[HSEsol] WVS3Se [Imm2]: largest on-site spin moment = 1.146 Bohr magnetons
[optB86b-vdW+U+SOC] BrClO4U2, 2D slab: largest on-site spin moment = 0.832 Bohr magnetons, magnitude of the largest atomic orbital magnetic moment = 1.739 Bohr magnetons